formula  case  method  remark  forward barrier [eV]  reverse barrier [eV]
Ge DB (Ge_2Si back-bonded) near SiO₂/relaxed Si₀.₂₅Ge₀.₇₅(001)  0.5 Å into the Si0.25Ge0.75 from interface 2, total charge 0, reaction: Ge• + HF → Ge-F + H  RPBE  one path at one site in one model; a route with other bond changes is lower; not checked against measurements  1.92  0.29